Formula & Space group & Case & Theory & Largest long-lived d-shell local moment in the paramagnetic state [Bohr magnetons] & Largest unscreened (instantaneous) d-shell local moment [Bohr magnetons] \\
\hline
iron zirconium arsenide FeZrAs2 & P4/nmm, tetragonal & neutral antisite arsenic on the iron sublattice (As_Fe), 32-atom host supercell & PBEsol+DMFT & 0.497 & 1.800 \\